With DFT-LDA, we obtain for a sheet of NbSe2 (+1.5% biaxial strain in its plane) an average nearest-neighbor distance of 2.586 Å, a vertical distance between the top and bottom atoms of 3.297 Å, a shortest Se–neighbor distance in the first coordination shell of 2.586 Å and a longest Se bond length in the first coordination shell of 2.586 Å. With r2SCAN meta-GGA, we obtain for TaV4WC6 [P-6] (+1.6% biaxial strain in the (0001) plane, other dimensions held) an average nearest-neighbor distance of 2.161 Å, a shortest W–neighbor distance in the first coordination shell of 2.157 Å and a longest W bond length in the first coordination shell of 2.157 Å. With DFT (PBEsol), we obtain for CdInAlO4 [R3m, #160] (+1.5% biaxial strain in the (0001) plane, other dimensions held) an average nearest-neighbor distance of 2.013 Å, a shortest In–neighbor distance in the first coordination shell of 2.195 Å and a longest In bond length in the first coordination shell of 2.234 Å. Calculations on ZnPbO2 [P4mm, #99] (on the lattice of ZnSnO2) with rev-vdW-DF2 yield an average nearest-neighbor distance of 2.078 Å and a mean bond length between the Pb site and its 4 nearest neighbours of 2.326 Å. Calculations on a sheet of Sb4SeTe5 (+0.5% biaxial strain in its plane) with DFT (PBE) yield an average nearest-neighbor distance of 3.028 Å, a vertical distance between the top and bottom atoms of 7.371 Å, a shortest Se–neighbor distance in the first coordination shell of 3.062 Å and a longest Se bond length in the first coordination shell of 3.120 Å. Calculations on Ge3Pb5O8 [Imm2, #44] (on the lattice of Cd3Pb5O8) with DFT (PBEsol) yield an average nearest-neighbor distance of 2.218 Å and a mean bond length between the Ge site and its 4 nearest neighbours of 2.138 Å. Calculations on HfSi2N4 [Pm, #6] (on the lattice of GeSi2N4) with DFT (PBE) yield an average nearest-neighbor distance of 1.767 Å and a mean bond length between the Hf site and its 4 nearest neighbours of 1.974 Å. Calculations on CsLuC2O6 [C2/c] (+2% uniaxial strain along [100], other dimensions held) with r2SCAN meta-GGA yield an average nearest-neighbor distance of 1.550 Å, a shortest O–neighbor distance in the first coordination shell of 1.288 Å and a longest O bond length in the first coordination shell of 1.292 Å. Calculations on HfZrMo2N4 [Pmm2, #25] (+2% biaxial strain in the (001) plane, other dimensions held) with r2SCAN meta-GGA yield an average nearest-neighbor distance of 2.234 Å, a shortest N–neighbor distance in the first coordination shell of 2.214 Å and a longest N bond length in the first coordination shell of 2.287 Å. With PBE+D3(BJ), we obtain for Hf3SnS8 [P-3m1, #164] (+3% biaxial strain in the (0001) plane, other dimensions held) an average nearest-neighbor distance of 2.573 Å, a shortest S–neighbor distance in the first coordination shell of 2.564 Å and a longest S bond length in the first coordination shell of 2.599 Å. With rev-vdW-DF2, we obtain for Ge2BiSbTe5 [R3m] (+3% shear strain between [11-20] and [0001]) an average nearest-neighbor distance of 2.967 Å, a shortest Te–neighbor distance in the first coordination shell of 2.837 Å and a longest Te bond length in the first coordination shell of 3.275 Å. Calculations on K2SeO [P63mc] (+1.6% uniaxial strain along [0001], other dimensions held) with DFT-LDA yield an average nearest-neighbor distance of 2.360 Å, a shortest K–neighbor distance in the first coordination shell of 2.722 Å and a longest K bond length in the first coordination shell of 3.580 Å.